DFT results

At the r2SCAN level, N at an interstitial site (N(i)) in monoclinic HfO2 (net spin 1 μB at charge +2 and 0 μB at charge +1) shows a mass-weighted displacement ΔQ between the charge states (+2/+1) of 3.49 amu^½ Å and a largest displacement of an atom between the charge states (+2/+1) of 0.42 Å.